compound; symmetry; system; method; remark; result; measured
ScHSSe; Cmc2_1; +3% (010) biaxial strain, out-of-plane dimension fixed; DFT (LDA); doubtful; hole conductivity effective mass (directional harmonic mean) 0.716 m0; -
B2 VRu; Pm-3m; -; rev-vdW-DF2; -; "N(E) within ~0.2 eV of EF 1.692 states/eV per atom; ⟨vF⟩ 2.996 10⁵ m/s; Hill-averaged shear modulus GH 82.14 GPa; E_VRH 223.3 GPa; elastic constant C11 342.9 GPa; elastic constant C12 225.4 GPa"; -
CdS; P6_3mc; initial space group P63mc; DFT-HSE06; -; computed E_gap 2.2 eV; CdS (hexagonal): band gap 2.5 eV (direct, bulk)
MnZn3Te2Se2; Cmm2; lattice fixed to that of MnNi3Te2Se2; DFT-r2SCAN; -; "Hill-averaged shear modulus GH 36.30 GPa; E_VRH 95.30 GPa; highest spin magnetic moment among all atomic sites 4.143 μ_B; Hill-averaged Poisson ratio 0.313; isotropic aggregate VP 4.467 km/s; transverse sound velocity vt of the polycrystalline aggregate 2.331 km/s"; -